DFT results

HISS + one-dimensional multiphonon theory with HSE06 coupling run on cassiterite (SnO2), Zn-on-Sn substitution, total spin moment of 1 μB in the -1 charge state and 0 μB in the -2 charge state (remark: from an extrapolated curve; near or past the s-wave limit, so it only shows fast capture; such values missed their lab check badly, and real capture can be far faster) finished: direct multiphonon capture cross-section at 300 K (hole capture at charge -2) = 5.7e-13 cm²
DD-r²SCAN + one-dimensional multiphonon theory with HSE06 coupling run on A-type La2O3, Sn-on-La substitution, total spin moment of 1 μB in the 0 charge state and 0 μB in the -1 charge state (remark: one charge is never the lowest (negative U); the host also self-traps holes; other routes probably dominate; such values missed their lab check badly, and real capture can be far faster) finished: direct multiphonon capture cross-section at 300 K (hole capture at charge -1) = 1.5e-22 cm²
r²SCAN + one-dimensional multiphonon theory with HSE06 coupling run on wurtzite AlN [P63mc], S on N's site next to a vacancy of Al, net spin 2 μB at charge 0 and 1 μB at charge -1, in a metastable form at charge -1 (remark: other routes probably dominate; such values missed their lab check badly, and real capture can be far faster) finished: direct multiphonon capture cross-section at 300 K (hole capture at charge -1) = 3.3e-18 cm²
HSE06 + one-dimensional multiphonon theory run on 4H-SiC, Al-on-C substitution, C_k site, net magnetic moment 2 μB when the charge is +3 and 1 μB when it is +2 (remark: the spin is unsure; the same atoms are lower as another defect; the repulsion is overstated; such values missed their lab check badly, and real capture can be far faster) finished: direct multiphonon capture cross-section at 300 K (hole capture at charge +2) = 1.4e-19 cm², direct multiphonon capture cross-section at 150 K (hole capture at charge +2) = 4.9e-21 cm², direct multiphonon capture cross-section at 450 K (hole capture at charge +2) = 6.8e-19 cm², direct multiphonon capture coefficient at 300 K (hole capture at charge +2) = 1.3e-12 cm³/s, activation energy of the capture cross-section near 300 K (hole capture at charge +2) = 0.11 eV
DD-r²SCAN + one-dimensional multiphonon theory with HSE06 coupling run on alpha-quartz SiO2, B interstitial defect, μ_tot(q = +1) = 0 μB, μ_tot(q = 0) = 1 μB, q = +1 in a metastable atomic configuration (remark: one charge is never the lowest (negative U); from an extrapolated curve; other routes probably dominate; such values missed their lab check badly, and real capture can be far faster) finished: direct multiphonon capture cross-section at 300 K (electron capture at charge +1) = 1.3e-22 cm²
HISS + one-dimensional multiphonon theory with HSE06 coupling run on α-GaN, Fe-on-Ga substitution paired with a F interstitial defect, total spin moment of 4 μB in the 0 charge state and 5 μB in the -1 charge state (remark: the same atoms are lower as another defect; from an extrapolated curve; near or past the s-wave limit, so it only shows fast capture; such values missed their lab check badly, and real capture can be far faster) finished: direct multiphonon capture cross-section at 300 K (hole capture at charge -1) = 1e-13 cm²
HSE06 + one-dimensional multiphonon theory run on monoclinic ZrO2 [P21/c], interstitial C, net spin 0 μB at charge 0 and 1 μB at charge -1, in a metastable form at charge 0 (remark: one charge is never the lowest (negative U); the host also self-traps holes; from an extrapolated curve; other routes probably dominate; depends on where the coupling is taken; such values missed their lab check badly, and real capture can be far faster) finished: direct multiphonon capture cross-section at 300 K (hole capture at charge -1) = 5.3e-22 cm², direct multiphonon capture cross-section at 150 K (hole capture at charge -1) = 8.5e-23 cm², direct multiphonon capture cross-section at 450 K (hole capture at charge -1) = 5.8e-21 cm², direct multiphonon capture coefficient at 300 K (hole capture at charge -1) = 3.4e-15 cm³/s, activation energy of the capture cross-section near 300 K (hole capture at charge -1) = 0.12 eV
r²SCAN + one-dimensional multiphonon theory with HSE06 coupling run on α-Al2O3 [R-3c], Ga on Al's site next to a vacancy of O, net spin 0 μB at charge +2 and 1 μB at charge +1, in a metastable form at charge +1 (remark: one charge is never the lowest (negative U); such values missed their lab check badly, and real capture can be far faster) finished: direct multiphonon capture cross-section at 300 K (hole capture at charge +1) = 2.3e-21 cm²
HISS + one-dimensional multiphonon theory with HSE06 coupling run on cubic Y2O3, N-on-O substitution, μ_tot(q = +4) = 1 μB, μ_tot(q = +3) = 2 μB, q = +3 in a metastable atomic configuration (remark: it has rearranged away from the named sites; one charge is never the lowest (negative U); a lower electronic state was found; from an extrapolated curve; other routes probably dominate; such values missed their lab check badly, and real capture can be far faster) finished: direct multiphonon capture cross-section at 300 K (electron capture at charge +4) = 2.9e-20 cm²
HSE06 + one-dimensional multiphonon theory run on monoclinic HfO2 [P21/c], C-on-O substitution paired with a Si-on-Hf substitution, O site, CN = 4 (Hf), d_avg = 2.20 Å, M = 0 μB (q = 0), 1 μB (q = -1) (remark: it has rearranged away from the named sites; one charge is never the lowest (negative U); a lower electronic state was found; one vibration describes it poorly; the host also self-traps holes; other routes probably dominate; such values missed their lab check badly, and real capture can be far faster) finished: direct multiphonon capture cross-section at 300 K (hole capture at charge -1) = 1.7e-19 cm², direct multiphonon capture cross-section at 150 K (hole capture at charge -1) = 8.4e-20 cm², direct multiphonon capture cross-section at 450 K (hole capture at charge -1) = 5.7e-19 cm², direct multiphonon capture coefficient at 300 K (hole capture at charge -1) = 1.2e-12 cm³/s, activation energy of the capture cross-section near 300 K (hole capture at charge -1) = 0.06 eV
HISS + one-dimensional multiphonon theory with HSE06 coupling run on ZrSiO4 [I41/amd], Zr-site vacancy, total spin moment of 1 μB in the -3 charge state and 0 μB in the -4 charge state (remark: one charge is never the lowest (negative U); the carrier changes its orbital on the way; from an extrapolated curve; near or past the s-wave limit, so it only shows fast capture; such values missed their lab check badly, and real capture can be far faster) finished: direct multiphonon capture cross-section at 300 K (hole capture at charge -4) = 1.2e-13 cm²
HSE06 + one-dimensional multiphonon theory run on β-Si3N4, Ti-on-Si substitution paired with a N-site vacancy, 3-fold Si-coordinated N site, mean distance 1.73 Å, total magnetic moment 0 μB for q = -1 and 1 μB for q = -2, metastable configuration for q = -2 (remark: other routes probably dominate; depends on where the coupling is taken; such values missed their lab check badly, and real capture can be far faster) finished: direct multiphonon capture cross-section at 300 K (electron capture at charge -1) = 3.8e-23 cm², direct multiphonon capture cross-section at 150 K (electron capture at charge -1) = 4.2e-24 cm², direct multiphonon capture cross-section at 450 K (electron capture at charge -1) = 1.5e-22 cm², direct multiphonon capture coefficient at 300 K (electron capture at charge -1) = 5.3e-16 cm³/s, activation energy of the capture cross-section near 300 K (electron capture at charge -1) = 0.08 eV